Computed values

| crystal | case | theory | remark | result |
|---|---|---|---|---|
| HfO₂(1̄11) (monoclinic, hydroxylated, 2.3 terminal OH nm⁻² + 2.3 bridging OH nm⁻²) | O atom (in C4FeO4; bonded to C, and to Hf of the surface; one of 2 alike) of the adsorbed product of the step Fe(CO)5 → Fe(CO)4* + CO, adsorbate coverage of 0.76 per nm² | r2SCAN ΔSCF on r2SCAN+rVV10 geometries | its lab check passed, but had no case like this; the product may have lower forms | initial-state contribution to the substrate-referenced oxygen 1s binding-energy shift 2.75 eV |
| α-cristobalite SiO2(101) with 4.9 single silanols per nm² | O atom (in C7H17HfN2O2; bonded to C and Hf; one of 2 alike) of the adsorbed product of the step O-Hf(NEtMe)3* + HCOOH → O-Hf(NEtMe)2(O2CH)* + HNEtMe (earlier: Hf(NEtMe)4 binds at O-H and loses NEtMe as HNEtMe), coverage 0.61 per nm² | r2SCAN ΔSCF on r2SCAN+rVV10 geometries | its lab check passed, but had no case like this; the product may have lower forms | initial-state contribution to the substrate-referenced oxygen 1s binding-energy shift 0.68 eV |
| hydroxylated hexagonal La₂O₃(0001) (10.0 OH/nm²) | O atom (in C5H7O2; bonded to C, and to 2 La of the surface) of reacted acetylacetone (enol) (split into C5H7O2 (on La) and H (on O)), adsorbate coverage of 0.83 per nm² | r2SCAN ΔSCF on r2SCAN+rVV10 geometries | its lab check passed, but had no case like this; one of several forms of this termination; the surface is metastable, as it has a lower form; the substrate's O line converged slowly; other products may be lower | initial-state contribution to the substrate-referenced oxygen 1s binding-energy shift 2.21 eV |
| ZrO₂(1̄11) (monoclinic, hydroxylated, bridging OH at 4.5 nm⁻²) | O atom (in CH3O3S; bonded to S, and to Zr of the surface; one of 2 alike) of reacted MeSO3H (split into CH3O3S (on Zr) and H (on O)), adsorbate coverage of 0.75 per nm² | r2SCAN ΔSCF on r2SCAN+rVV10 geometries | not checked against measurements; other products may be lower | initial-state part of the O 1s shift (relative to O bonded to S in gaseous MeSO3H) 0.40 eV |
| clean anatase TiO₂(101) | O atom (bonded to H and O, and to Ti of the surface; donating an H bond to O) of intact adsorbed H2O2, adsorbate coverage of 0.86 per nm² | r2SCAN ΔSCF on r2SCAN+rVV10 geometries | - | initial-state contribution to the substrate-referenced oxygen 1s binding-energy shift 2.29 eV |